Calculated properties

[hybrid DFT (HSE06)] Nb3In (space group P4/mmm), (110) surface, 4.8 Å film: density of states within about 0.2 eV of the Fermi level = 0.957 states/eV per atom
[DFT-PBEsol] RuBiAs(010) (space group P2_1/c), slab thickness = 9.7 Å: density of states within about 0.2 eV of the Fermi level = 0.493 states/eV per atom
[hybrid DFT (HSE06)] Mg4IrRhGe2(11-20) (space group P-6m2), slab thickness = 4.3 Å: density of states within about 0.2 eV of the Fermi level = 0.619 states/eV per atom
[mBEEF] TiSiNbGe3(100) (space group C2), slab thickness = 6.4 Å: density of states within about 0.2 eV of the Fermi level = 0.512 states/eV per atom
[optPBE-vdW] ZrNbMn2(110) (space group P4/mmm), slab thickness = 6.5 Å: density of states within about 0.2 eV of the Fermi level = 1.146 states/eV per atom, spin polarisation near the Fermi level = -44.21 %, largest spin moment on one atom = 1.895 μB
[hybrid DFT (HSE06)] bcc vanadium(10-11), slab thickness = 10.2 Å: density of states within about 0.2 eV of the Fermi level = 1.069 states/eV per atom
[hybrid DFT (HSE06)] Y6CoCu5(001) (space group Immm), slab thickness = 14.4 Å: density of states within about 0.2 eV of the Fermi level = 0.573 states/eV per atom
[DFT (r2SCAN)] Ba3Sr, (001) slab, around 14 Å thick, {110} surface in the parent cubic setting: density of states within about 0.2 eV of the Fermi level = 1.372 states/eV per atom
[vdW-DF-C09] CaPd2Sn (space group P63/mmc): density of states within about 0.2 eV of the Fermi level = 0.560 states/eV per atom
[DFT (LDA)] Cu2PSe4 (space group I-42m): density of states within about 0.2 eV of the Fermi level = 0.826 states/eV per atom
[hybrid DFT (HSE06)] LaAg2Zn, (11-20) slab, roughly 11 angstroms thick, using the ordered phase's crystallographic axes: density of states within about 0.2 eV of the Fermi level = 0.656 states/eV per atom
[r²SCAN+SOC] RuIr5 (space group P4/mmm): density of states within about 0.2 eV of the Fermi level = 0.884 states/eV per atom
[HSE12s] TaWN(100) (space group P4/nmm), slab thickness = 9.2 Å: density of states within about 0.2 eV of the Fermi level = 0.425 states/eV per atom
[DFT-PBEsol] Nb3Al8(100) (space group C2/m), slab thickness = 9.2 Å: density of states within about 0.2 eV of the Fermi level = 0.500 states/eV per atom
[HISS] PdAgSn4(101) (space group P4/mmm), slab thickness = 11.4 Å (remark: doubtful): density of states within about 0.2 eV of the Fermi level = 0.366 states/eV per atom
[HISS] HfPdIn (space group P-62m): density of states within about 0.2 eV of the Fermi level = 0.281 states/eV per atom
[MS-PBEl] WRhPt(100) (space group I4mm), slab thickness = 6.9 Å: density of states within about 0.2 eV of the Fermi level = 0.901 states/eV per atom
[BLYP] V2MoGe6 (space group C222), (001) surface, 19.7 Å film: density of states within about 0.2 eV of the Fermi level = 0.623 states/eV per atom, spin polarisation near the Fermi level = -0.14 %, largest spin moment on one atom = 1.454 μB
[N12] CoNiCu2 (space group P3m1): density of states within about 0.2 eV of the Fermi level = 0.917 states/eV per atom, mean Fermi velocity = 3.039 10⁵ m/s, spin polarisation near the Fermi level = -63.57 %, largest spin moment on one atom = 1.507 μB
[PBEsol+SOC] VCoAs (space group Pnma), (001) surface, 10.3 Å film: density of states within about 0.2 eV of the Fermi level = 0.915 states/eV per atom, largest spin moment on one atom = 1.171 μB, largest orbital moment on one atom, in size = 0.013 μB
[DFT-PBEsol] Mg3PtAl3Ge2 (space group P-62m), (10-10) surface, 17.5 Å film: density of states within about 0.2 eV of the Fermi level = 0.249 states/eV per atom
[BEEF-vdW] CoCuInBi(010) (space group Pmc2_1), slab thickness = 16.4 Å: density of states within about 0.2 eV of the Fermi level = 0.777 states/eV per atom
[r²SCAN+SOC] Zr4Al (space group I4/m): density of states within about 0.2 eV of the Fermi level = 1.191 states/eV per atom
[WC] Ca2Fe2Ge2N(010) (space group C2/m), slab thickness = 5.9 Å: density of states within about 0.2 eV of the Fermi level = 0.751 states/eV per atom, spin polarisation near the Fermi level = -21.80 %, largest spin moment on one atom = 1.976 μB
[DFT (r2SCAN)] Mg2Ir2Al(010) (space group Immm), slab thickness = 8.3 Å: density of states within about 0.2 eV of the Fermi level = 0.855 states/eV per atom
[DFT (r2SCAN)] Ta3B2(101) (space group P4/mbm), slab thickness = 5.8 Å: density of states within about 0.2 eV of the Fermi level = 0.494 states/eV per atom
[WC] TiTa(101) (space group P4/mmm), slab thickness = 10.3 Å: density of states within about 0.2 eV of the Fermi level = 1.602 states/eV per atom
[hybrid DFT (HSE06)] Sc3AgAl3Ge2 (space group P-62m): density of states within about 0.2 eV of the Fermi level = 0.429 states/eV per atom
[DFT (r2SCAN)] NbPd3Zn2(110) (space group P4/mmm), slab thickness = 4.0 Å: density of states within about 0.2 eV of the Fermi level = 0.752 states/eV per atom
[hybrid DFT (HSE06)] LaCu2P2(100) (space group P4/nmm), slab thickness = 4.2 Å: density of states within about 0.2 eV of the Fermi level = 0.347 states/eV per atom
[DFT (r2SCAN)] Sc2Au6In (space group C2/m), (100) surface, 8.7 Å film: density of states within about 0.2 eV of the Fermi level = 0.372 states/eV per atom
[DFT (r2SCAN)] RhCo3Ni2(11-20) (space group P3m1), slab thickness = 3.8 Å: density of states within about 0.2 eV of the Fermi level = 0.911 states/eV per atom, spin polarisation near the Fermi level = -61.32 %, largest spin moment on one atom = 2.174 μB